We ran HSE on a molybdenum-on-hafnium substitution (Mo_Hf) in monoclinic hafnium oxide (charge -2, spin 1, about C1 symmetry, nucleus: O with 3 Hf at 2.08 to 2.23 Å and 1 Mo at 2.29 Å, 2.29 Å from the atom with the most spin) (remark: this charge is never the stable one) and found that its ¹⁷O A-tensor eigenvalue of smallest magnitude is -2.65 MHz, its intermediate-magnitude principal value of the ¹⁷O hyperfine tensor is -4.16 MHz, its largest-magnitude principal value of the ¹⁷O hyperfine tensor is -9.79 MHz and its core spin-polarisation contribution to A_iso(¹⁷O) is 1.07 MHz.
We ran HSE on a vacancy–vacancy defect pair (V_O–V_Zr) in monoclinic zirconia (P2_1/c) (charge -1, spin 1/2, on the O site with 3 Zr at a mean 2.09 Å, about C1 symmetry, nucleus: O with 2 Zr at 1.93 to 2.00 Å, 2.82 Å from the atom with the most spin) (remark: this charge is never the stable one) and found that its ¹⁷O A-tensor eigenvalue of smallest magnitude is -3.54 MHz, its intermediate-magnitude principal value of the ¹⁷O hyperfine tensor is -3.71 MHz, its largest-magnitude principal value of the ¹⁷O hyperfine tensor is -17.6 MHz and its core spin-polarisation contribution to A_iso(¹⁷O) is 3.67 MHz.